Computed values

PET-OMat-S (machine-learned potential) predicts that Sr3Rh7Cu2 [R-3m] has a bulk modulus B of 112 GPa.

r2SCAN predicts that MgCu₄P₂ [R3̄m] (ε = +2% along [112̄0], all other strain components zero) has an avg. NN distance rNN of 2.393 angstrom, a shortest Mg–X distance (X in the first shell) of 2.795 angstrom and a distance from Mg to its farthest first-shell neighbor of 3.018 angstrom.

HSE06+D3(BJ) gives AuSi6F5 [Cmcm] a calculated minimum direct band gap of 0.726 eV, a hole effective mass (harmonic mean over directions) of 0.386 mₑ and a median of the energy distribution of optical transitions of 2.158 eV.

r2SCAN gives NaLaTi2O6 [P4/mmm] (+1.6% uniaxial strain along [110], other dimensions held) an energy relative to the unstrained structure of 2.775 meV per atom and a uniaxial tensile stress (negative in compression) of 5.116 GPa.

WC predicts that KCuPS4 [I-4] (remark: doubtful) has an atomic volume of 24.1 Å³/atom.

r²SCAN+D3(BJ) predicts that TlOBr [Pmmn] has a bulk modulus B of 31 GPa.

WC predicts that Ti₃Zn [I4/mmm] has a DOS near EF (about ±0.2 eV) of 0.996 states/eV per atom and a Fermi-surface average of vF of 2.088 10⁵ m/s.

HSE06 predicts that AgTaO₃ [C2/m] (pressure: 1.5 GPa) has a calculated band gap Eg of 3.28 eV.

PET-OMat-S (machine-learned potential) predicts that TiPt3Au2 [Cmmm] has a polycrystalline shear modulus in the Voigt-Reuss-Hill approximation of 68.31 GPa, a VRH-averaged elastic modulus E of 183.4 GPa, a Poisson's ratio (Voigt–Reuss–Hill average) of 0.343, a vL (polycrystal) of 4.025 km s⁻¹, an aggregate shear-wave velocity VS of 1.970 km s⁻¹ and a ΘD (elastic) of 260.6 K.

LDA (VWN) predicts that NpP [Fm-3m] has a magnetization M of 1.75 Bohr magnetons per atom.

SCAN predicts that Ta₂NbPO₁₀ [Cm] has a CBM effective mass of 1.09 mₑ.

HSE06+D3 gives C₁₀H₄F₂O₂Se [Pnma] an atomic volume of 11.8 Å³/atom.

r2SCAN gives Zn₂HgTe₃ [P1] a CBM effective mass of 0.10 mₑ.

r²SCAN+D3(BJ) predicts that Mo₄ReS₆Te₄ [R3m] has a DOS near EF (about ±0.4 eV) of 0.271 states/eV per atom.

PET-OMat-S (machine-learned potential) predicts that Ag₂HgGeSe₂Te₂ [P1] (P1 atomic arrangement with 67% mixed pairs) has an E − E(C2 ordering) of -1.434 meV per atom.

r2SCAN predicts that Ga2Al3P5 [R3m] (+3.6% uniaxial strain along [11-20], other dimensions held) has a CBM effective mass of 0.36 mₑ.

PBEsol gives Sc6ZrTa [Pmm2] a DOS near EF (about ±0.2 eV) of 1.436 states/eV per atom.

r2SCAN gives Ag5Li3 [P4/mmm] (at 9 GPa) a DOS near EF (about ±0.2 eV) of 0.307 states/eV per atom.

SevenNet-l3i5 (machine-learned potential) predicts that Ag₄SnBi [F4̄3m] has an atomic volume of 21.5 Å³/atom.

r2SCAN gives RhRu₇ [Fm3̄m] an atomic volume of 13.6 Å³/atom.

B3LYP predicts that Ca5MgSe6 [P-62m] has a calculated minimum direct band gap of 3.611 eV.

HSE06 predicts that MgIn₂Se₂Te₂ [C2] (-3.6% (001) biaxial strain) has an atomic volume of 31.2 Å³/atom.

r²SCAN+SOC predicts that UPd₂Ge₂ [I4/mmm] has a calculated band gap Eg of 0.00 eV.

optB88-vdW predicts that Ti₄VAl₃ [I4/mmm] has a calculated band gap Eg of 0.00 eV.